DFT results

L11 CuNi / LDA / formation enthalpy: 0.0 eV per atom
Co2Cu (I4/mmm) / r²SCAN (remark: doubtful: it includes the strain energy of another functional's geometry) / formation enthalpy: 0.1 eV per atom
TaN (tantalum nitride) (No. 194) / PBE+rVV10L (remark: doubtful: it includes the strain energy of another functional's geometry) / formation enthalpy: -1.0 eV per atom [experiment: TaN (hexagonal): formation enthalpy -251 kJ/mol (298 K)]
Pb3CuO4 (No. 42) / r2SCAN+rVV10 (remark: doubtful: it includes the strain energy of another functional's geometry) / formation enthalpy: -1.1 eV per atom
Ni2Na (No. 227) / GGA-PBEsol / formation enthalpy: 0.3 eV per atom
ZrC2 (No. 141) / GGA-PBE / formation enthalpy: 1.6 eV per atom
CrB-type yttrium monosilicide / r²SCAN (remark: doubtful: it includes the strain energy of another functional's geometry) / formation enthalpy: -0.9 eV per atom [experiment: formation enthalpy -135 kJ/mol, or -0.698 eV/atom (298 K)]
SrTiO3 (strontium titanate) (No. 99) / GGA-PBE / formation enthalpy: -3.2 eV per atom [experiment: SrTiO3 (Pm-3m): formation enthalpy -1672.4 kJ/mol (298 K)]
TiBaTe3 (No. 194) / GGA-PBE / formation enthalpy: -1.1 eV per atom
NiHfGe (No. 216) / GGA-PBE / formation enthalpy: -0.7 eV per atom
Hf6CN5 (P-3m1) / GGA-PBE / formation enthalpy: -1.7 eV per atom
InSc3Y2N6 (No. 156) / GGA-PBEsol / formation enthalpy: -1.6 eV per atom